DFT results

According to ωB97M-V/SMD//B3LYP-D4, the aqueous cleavage of the Si-Si bond of SiH2(OH)-SiH2PH2 (a cluster model of phosphorus-doped silicon) by F⁻ (3 further explicit waters, etchant at 1 mol/L, associative path) (remark: this method missed its lab check; the change with temperature is unreliable) has a Gibbs free energy of activation ΔG‡ at 80 °C for the greatest climb from the reactants or any previously reached minimum of 60.5 kJ/mol and a base-10 logarithm of the per-bond Eyring rate in s⁻¹ at 80 °C and an etchant concentration of 1 mol L⁻¹ of 3.9.
According to r²SCAN, a free-standing 0.94 nm thick (111) film of Al₃Sc in No. 221 (4 atomic layers, 300 K, current along [1-21]) (remark: not checked against measurements) has a ballistic-limit G/W (chemical potential shift Δμ = -0.2 eV) of 4.61 G₀/nm, a ballistic-limit G/W (chemical potential shift Δμ = -0.1 eV) of 5.54 G₀/nm, a ballistic-limit G/W (chemical potential shift Δμ = +0.1 eV) of 5.53 G₀/nm and a ballistic-limit G/W (chemical potential shift Δμ = +0.2 eV) of 4.74 G₀/nm.
At the RPBE level, an S vacancy near the interface of amorphous HfO2 on monolayer MoS2 (1.5 Å into the monolayer MoS2 from interface 1, total charge 0, reaction: the S vacancy + H2 → 2 H on its cations) (remark: one path at one site in one model; not checked against measurements) shows a barrier for the forward reaction of 0.39 eV, a reverse activation energy of 0.79 eV and a reaction energy (negative = exothermic) of -0.40 eV.
At the r²SCAN level, AlN in No. 186 (wurtzite structure, in shear on (10-10) along [-12-10], other stresses relaxed) shows a min. Al-N distance at max. stress (neighbors defined at zero strain) of 1.86 Å and a maximum Al–N bond length at peak stress (bonds as defined in the unstrained crystal) of 1.93 Å.
At the PBE0-D3(BJ) level, gaseous VHCl3 shows an interatomic distance between the central vanadium atom and the hydrogen atom of the ligand of 1.588 Å, a shortest centre–ligand V–Cl bond length of 2.110 Å, a maximum V-Cl distance between the central atom and its ligands of 2.130 Å, an intrinsic atomic orbital partial charge on the central vanadium of 1.11 e and a net atomic charge of the central vanadium atom by Bader partitioning of 1.77 e.
At the r²SCAN level, chlorine substituting for oxygen neighboring chlorine substituting for oxygen in sapphire (Al₂O₃) (charge 0) (remark: leaves out electrons in basins with no nucleus) shows a QTAIM charge of a single Al atom 2.7 Å away from the defect centre of 2.49 e, a QTAIM charge of a single Al atom 3.0 Å away from the defect centre of 2.49 e, a QTAIM charge of a single Al atom 3.3 Å away from the defect centre of 2.49 e, a QTAIM charge of a single Al atom 3.6 Å away from the defect centre of 2.49 e, a mean Bader charge on 2 O atoms at 3.9 Å from the defect centre of -1.71 e and a QTAIM charge of a single Al atom 4.0 Å away from the defect centre of 2.33 e.
At the transition-state theory with Eckart tunneling on PBE0-D3(BJ)//ωB97X-D3(BJ) level, the gas-phase oxidative addition Ru(C2H5)Cp(CO) + CH3CH2I → Ru(C2H5)2CpI(CO) (remark: the same calculation in ωB97M-V missed its lab check on rates; may be far slower at low pressure; backside and radical paths weren't searched) shows a common logarithm of the high-pressure limiting rate coefficient in cm³ molecule⁻¹ s⁻¹ at 100 °C of -29.1, a common logarithm of the high-pressure limiting rate coefficient in cm³ molecule⁻¹ s⁻¹ at 200 °C of -26.3, a common logarithm of the high-pressure limiting rate coefficient in cm³ molecule⁻¹ s⁻¹ at 300 °C of -24.3 and a common logarithm of the high-pressure limiting rate coefficient in cm³ molecule⁻¹ s⁻¹ at 400 °C of -23.0.
At the r2SCAN+rVV10 level, the reaction GeH4(g) + Cl* → H* + GeH3Cl(g) (exchange with a surface group; the two bonds swap partners) at a surface Sn atom next to Ge on Cl-covered Ge(001)-2×1 (2.56 nm² cell) shows a ΔZPE‡ (transition state minus adsorbed state) of -0.04 eV, a zero-point correction to ETS, with the separated reactants as the zero of energy of 0.00 eV, a zero-point correction to E_ads before reaction of 0.05 eV and a ΔZPE of reaction (separated reactants → separated products) of 0.00 eV.
According to ωB97M-V//ωB97X-D3(BJ), gaseous W(vinyl)Cl5 (name: pentachloro(vinyl)tungsten) has a C 2p character of the orbital vacated on vertical ionization of 81 %, a Cl 3p character of the orbital vacated on vertical ionization of 15 % and an RMS radius of the orbital vacated by vertical ionization of 1.7 Å.
At the r2SCAN + T-matrix level, gold substituting for carbon in 4H-SiC (4H polytype, hexagonal (h) C site, charge +3) (remark: not checked against measurements; the defect's scattering is probably a little low; a weak resonance can come from the cell's size) shows a frequency of resonant phonon scattering of 2.3 THz.
According to r²SCAN, polar orthorhombic (Pca21) HfO2 with Al on 12.5% of the cation sites and F on 6.25% of the anion sites (stress-free, one quasi-random Hf28Al4O60F4 cell, single domain, axis 1 the long one and 3 along the polarization as counted from fluorite) (remark: not checked against measurements; a more distorted form of the stress-free polar phase is lower) has an effective d33,f of a film clamped by its substrate, along c of -5.11 pm/V.
At the RPA@r2SCAN on r2SCAN+rVV10 geometries level, polar orthorhombic (Pca21) ZrO2 ((001) film at 0% biaxial strain, uniform polarization reversal with oxygen crossing the cation planes, through Pbcm) (remark: not checked against measurements) shows a polarization switching barrier of 146.4 meV per formula unit.
At the rev-vdW-DF2//r2SCAN+rVV10 level, the reaction Ru(C6H6)(chd) → Ru(C6H6)* + chd (Ru(C6H6)(chd) = (benzene)(1,3-cyclohexadiene)ruthenium) at a full inhibitor layer of (dimethylamino)trimethylsilane (bound by SiMe3(NMe2) + H* → SiC3H9* + C2H7N; 2.8 per nm²), less one molecule per cell, on amorphous SiO₂ with 4.1 OH/nm² (1.45 nm² cell) (remark: not checked against measurements; one patch of a glass that a learned potential made; the slab has a lower form) shows a reaction energy between isolated reactants and isolated products of 3.14 eV.
According to scalar-relativistic LDA, an isolated neutral Be–Cd atom pair (lowest electronic state found, spin-unrestricted) (remark: unlike r2SCAN's) has a net number of unpaired electrons at 1.6 Å of 0.00 and a net number of unpaired electrons at 1.8 Å of 0.00.
At the harmonic transition-state theory on r2SCAN+rVV10//rev-vdW-DF2 level, the formation of Mo(CO)₂* and CO* from Mo(CO)₃* on the Mo/N-terminated (001) facet of β-phase Mo₂N (remark: the same calculation in rev-vdW-DF2 missed its lab check on barriers; the surface itself rearranges; the saddle has no imaginary mode on a rigid slab) shows a log10 of the reverse rate coefficient in s⁻¹ per surface site at 300 °C, for unit coverages of the reacting species of 4.6.
At the r2SCAN+rVV10 level, the reaction HfCp2Me2 → Hf(C5H5)2Me* + Me* (HfCp2Me2 = bis(cyclopentadienyl)dimethylhafnium) on amorphous MoO₃ with 4.1 OH/nm² (model of the native oxide on Mo) (1.46 nm² cell) (remark: not checked against measurements; one patch of a glass that a learned potential made) shows a reaction energy from the separated reactants to the adsorbed products of -2.05 eV.
According to scalar-relativistic r2SCAN, an isolated neutral N–Ag atom pair (lowest electronic state found, classical scattering by the repulsive part of the potential, Ag striking N at rest, by laboratory energy) (remark: not checked against measurements) has a nuclear stopping cross section at 870 eV of 460 eV Å², a nuclear stopping cross section at 2610 eV of 821 eV Å², a nuclear stopping cross section at 8701 eV of 1390 eV Å² and a nuclear stopping cross section at 26103 eV of 1860 eV Å².
At the CCSD(T)//ωB97X-D3(BJ) level, the gas-phase dissociative electron attachment e⁻ + Si(O)H2 → SiH2⁻ + O (remark: not checked against measurements) shows a thermodynamic energy threshold E_thr at 0 K of 5.17 eV.
According to rev-vdW-DF2, CHNH2 adsorbed on Cu(111) has a shortest C–Cu bond length between adsorbate and surface of 2.02 Å, a C–H bond length in the adsorbate of 1.10 Å, a C–N bond length in the adsorbate of 1.34 Å and a N–H bond length in the adsorbate of 1.02 Å.
At the rev-vdW-DF2 level, the dissociation step *SiF(CH₃)₂ → *SiFCH₃ + *CH₃ on the (0001) facet of Ru (remark: not checked against measurements) shows a reaction energy E_rxn, non-interacting separate adsorbates of -0.47 eV.
At the HSE06-D3(BJ)//r2SCAN+rVV10 level, the reaction GeH2* → GeH* + H* (decomposition of an adsorbed fragment; the group's H moves to a surface Ge atom that is two bonds from its site) bridging the two atoms of one dimer (Ge and Ge) on Ge-terminated Si(001)-(2×1), clean apart from the reaction site, with Ge as the top atomic layer (2.36 nm² cell) (remark: not checked against measurements; a state with two lone dangling bonds may have a lower, spin-polarized form) shows a net energy change on reaction, ΔE of -0.02 eV.
According to HSE06 on r2SCAN geometries, an O atom (bonded to 4 In at 2.16 to 2.27 Å) in a-InGaZnO (In:Ga:Zn = 10:1:1) (defect-free, quenched sample 1) (remark: such values missed their lab check; a learned potential made the glass; the sign means little, as η is near 1) has a C_Q (e²qQ/h) of ¹⁷O of 2.94 MHz.
According to CCSD(T)//ωB97X-D3(BJ), gaseous PtI (name: platinum monoiodide) (remark: not checked against measurements; includes a large, rough spin-orbit shift; the ion may have a lower form) has a first adiabatic ionization energy of 8.76 eV.
At the optB88-vdW//rev-vdW-DF2 level, the surface reaction CH₃CH_ads → CH₃_ads + CH_ads at the Al/Co-terminated (110) surface of CoAl (remark: the same calculation in rev-vdW-DF2 missed its lab check) shows an activation energy (Ea) relative to the adsorbed reactant state of 1.13 eV.